| Formula | Case | Functional | Remark | Shortest nonbonded distance from adsorbate Ga to surface F [Å] |
|---|---|---|---|---|
| GaMe3 adsorbed on TiN(111), with a full layer of F in the places of the next N | undissociated, 1.08 molecules/nm² | r²SCAN+rVV10 | an idealized termination | 2.62 |